Computed values

crystal & space group & case & functional & remark & result & measured \\
\hline
ZrTi₂TaSi₈ & Pmm2 & - & GGA-PBEsol & - & bulk modulus 147 GPa & - \\
W2MoS3Se3 & Cm & sheet, 2 layers & GGA-PBE & - & computed smallest direct gap 1.540 eV & - \\
CsCNS & Pnma & (1 0 0) surface, thickness t = 4.1 Å & HSE06@PBE & - & computed smallest direct gap 5.180 eV & - \\
Ti₃VO₈ & Cmmm & Sc_Ti center (site 1 of 2), 1/6 substitution & GGA-PBEsol & - & substitution energy -0.5 eV & - \\
CdMnBr₂Cl₂ & - & nanosheet & WC & doubtful & hole mass (harmonic mean over directions) 1.365 m_e & - \\
InSb & - & (110)-oriented slab, thickness t ≈ 9 Å & r²SCAN+rVV10 & - & ionization energy 4.8 eV & - \\
Zr₂CN & P4/mmm & (1 1 0) surface, thickness t = 6.9 Å & r²SCAN & doubtful: it includes the strain energy of another functional's geometry & surface energy 1.6 J/m2 & - \\
Ti3AlC2 & P63/mmc & Hf substituting for Ti (3-fold site), 1 in 24 & r²SCAN+rVV10 & - & density of states within about 0.4 eV of the Fermi level 0.293 states/eV per atom & - \\
PbCl2 & Fm-3m & (110) surface, 4.9 Å film & HSE & - & computed smallest direct gap 5.022 eV & bulk PbCl2 (orthorhombic, Pnma): band gap 4.88 eV (298 K) \\
ZrNi₄As₂ & P4₂/mnm & Al_Ni center, x_Al = 12.5% & GGA-PBEsol & - & density of states within about 0.4 eV of the Fermi level 0.567 states/eV per atom & - \\
Ti3N2 & R-3c & - & GGA-PBEsol & - & formation energy -1.6 eV/atom & - \\
RuIrGeSi & P4mm & (1 1 0) surface, thickness t = 4.1 Å & AM05 & doubtful: it includes the strain energy of another functional's geometry & surface energy 1.7 J/m2 & - \\
IrPtSi2 & Pmc21 & (010) surface, 18.1 Å film & GGA-PBEsol & - & mean distance to the nearest neighbour 2.390 Å; distance between the film's outermost nuclei 16.82 Å; shortest distance between two atoms 2.336 Å & - \\
spinel MgRh2O4 & Fd-3m & neutral Rh vacancy, 28-atom cell, from the pure elements & GGA-PBEsol & doubtful: it includes the strain energy of another functional's geometry & formation energy 1.0 eV & - \\
Ir3Pt & Pmmn & (010) surface, 5.8 Å film & GGA-PBEsol & - & density of states within about 0.2 eV of the Fermi level 1.366 states/eV per atom & - \\
InAlPSb & P3m1 & - & GGA-PBEsol & - & elastic constant C44 22.29 GPa; Poisson's ratio (Hill average) 0.291; Vickers hardness (empirical estimate) 4.370 GPa; longitudinal speed of sound in a polycrystal 4.663 km/s; transverse speed of sound in a polycrystal 2.530 km/s; elastic Debye temperature 280.0 K & - \\